DFT results

| formula | space group | functional | remark | static dielectric constant |
|---|---|---|---|---|
| Sc2Se2Te | Immm | GGA-PBEsol | doubtful | 24.5 |
| BeCdSi2As4 | I-4 | GGA-PBEsol | doubtful | 14.1 |